Calculated properties

* trigonal ScY2N3(10-12) surface (space group P-3m1): DFT-r2SCAN surface energy per unit area 1.13 J m⁻²
* triclinic Bi6Y17LuO36(1-10) surface (space group P1): DFT-r2SCAN (remark: may be polar) surface energy per unit area 1.11 J m⁻²
* SrAu2In2 (space group Pnma), (001) surface: DFT-r2SCAN surface energy per unit area 0.77 J m⁻²
* Ba3MgSb2O9 (space group P63/mmc), (11-20) surface: DFT-r2SCAN surface energy per unit area 1.05 J m⁻²
* tetragonal Nb2ZrN(210) surface (space group P4/nmm): DFT-r2SCAN surface energy per unit area 2.26 J m⁻²
* Sc5SiTe5 (space group C2/m), (001) surface: DFT-r2SCAN surface energy per unit area 0.52 J m⁻²
* Th2C (space group R-3m), (0001) surface: vdW-DF3-opt2 surface energy per unit area 0.85 J m⁻²
* Na6GaAs3 (space group P21/c), (110) surface: r2SCAN+rVV10 surface energy per unit area 0.48 J m⁻²
* tetragonal W5Si3 (pentatungsten trisilicide) (space group I4/mcm), (111) slab: DFT-r2SCAN surface energy per unit area 2.58 J m⁻²
* tetragonal B16BiAs8P7(105) surface (space group I-4): DFT-r2SCAN (remark: may be polar) surface energy per unit area 1.68 J m⁻²
* BaCuO2 (space group Cmcm), (111) surface: DFT-r2SCAN surface energy per unit area 0.75 J m⁻²
* 6R-calcium disilicide(10-17) surface (space group R-3m): r2SCAN+rVV10 surface energy per unit area 0.95 J m⁻²
* orthorhombic Bi2RhLa5(011) surface (space group Pnma): r2SCAN+rVV10 surface energy per unit area 0.85 J m⁻²
* tetragonal Al4Si(231) surface (space group I4/m): DFT-r2SCAN surface energy per unit area 0.89 J m⁻²
* hexagonal Al2CuAgO4(20-21) surface (space group P-6m2): r2SCAN+rVV10 (remark: may be polar) surface energy per unit area 1.53 J m⁻²
* monoclinic PdTa2S6(20-1) surface (space group C2/m): optB86b-vdW surface energy per unit area 0.21 J m⁻²